Simulation summary

compound, system, functional, remark, result
Ga-on-Si substitution near the SiO2/polar GaN interfaces, "amorphous SiO2 on GaN(0001) (Ga face), interface no. 1, 3.5 Å from the interface into the SiO2, site with 4 O nearest neighbours", TASK, one site in one model; one charge is only metastable; the same calculation in HSE06 missed its lab check, thermodynamic charge transition level ε(0/-1) referenced to the GaN valence band maximum -0.06 eV
O on N's site with added H near the interface of Si3N4 on the polar faces of GaN, 6.0 Å into the GaN from its (000-1) nitrogen-face interface with Si3N4 (interface 2), r2SCAN, one site in one model; a metastable level in HSE06; the same calculation in HSE06 missed its lab check, thermodynamic charge transition level ε(+1/0) referenced to the GaN valence band maximum 0.72 eV